DFT results

We ran DD-PBE0 on HSE06 geometries on the point defect P_O in bixbyite indium sesquioxide (charge +2, spin 1/2, about C1 symmetry, nucleus: In with 4 O at 2.07 to 2.17 Å and 1 P at 2.36 Å, 2.36 Å from the atom with the most spin) (remark: this charge is never the stable one; the isotropic part lacks core polarization) and found that its isotropic ¹¹⁵In hyperfine coupling a is -93.7 MHz and its axial ¹¹⁵In hyperfine coupling b (A∥ = a + 2b) is 4.79 MHz.